First-principles data

HSE06 hybrid DFT predicts that the point defect Se_N in tetragonal Li8N2Se in I4_1md has a trap level Et − Ev (+/0) of 2.99 eV and a trap depth Ec − Et (+/0) of 0.01 eV.

r²SCAN with HSE06 band edges predicts that O vacancy in MgO2 in Pa-3 has a trap level Et − Ev (0/-) of 3.25 eV, a trap depth Ec − Et (0/-) of 3.11 eV, a trap level Et − Ev (-/2-) of 4.30 eV and a trap depth Ec − Et (-/2-) of 2.05 eV.

r²SCAN with HSE06 band edges predicts that interstitial Ba in Ba2ZnN2 in I4/mmm (remark: further charges may be stable) has a trap level Et − Ev (2+/+) of 1.23 eV, a trap depth Ec − Et (2+/+) of 0.05 eV, a trap level Et − Ev (+/0) of 1.26 eV and a trap depth Ec − Et (+/0) of 0.01 eV.

r²SCAN with HSE06 band edges predicts that the point defect Mg_Cu in monoclinic CuInSeS in Cc has a trap level Et − Ev (+/0) of 0.99 eV and a trap depth Ec − Et (+/0) of 0.01 eV.

HSE06 hybrid DFT predicts that the O_S–Re_W complex in 2H-tungsten disulfide in P6_3/mmc has a trap level Et − Ev (+/0) of 0.98 eV and a trap depth Ec − Et (+/0) of 0.53 eV.

r²SCAN with HSE06 band edges gives interstitial Pd in B-Ta2O5 in C2/c (remark: further charges may be stable) a trap level Et − Ev (4+/3+) of 1.89 eV, a trap depth Ec − Et (4+/3+) of 2.81 eV, a trap level Et − Ev (3+/2+) of 2.15 eV, a trap depth Ec − Et (3+/2+) of 2.54 eV, a trap level Et − Ev (2+/+) of 2.66 eV and a trap depth Ec − Et (2+/+) of 2.03 eV.

HSE06 hybrid DFT predicts that Hf on Sr's site in tetragonal SrHfO3 in I4/mcm (remark: The perfect crystal gains by a distortion that a defect or a carrier set off in another calculation, so it is probably unstable at 0 K, and these numbers are for the undistorted form) has a trap level Et − Ev (2+/+) of 4.82 eV, a trap depth Ec − Et (2+/+) of 0.91 eV, a trap level Et − Ev (+/0) of 5.29 eV, a trap depth Ec − Et (+/0) of 0.43 eV, a trap level Et − Ev (0/-) of 5.32 eV and a trap depth Ec − Et (0/-) of 0.41 eV.

HSE06 hybrid DFT gives N on Se's site in MgCdTeSe in R3m a trap level Et − Ev (0/-) of 0.11 eV and a trap depth Ec − Et (0/-) of 1.72 eV.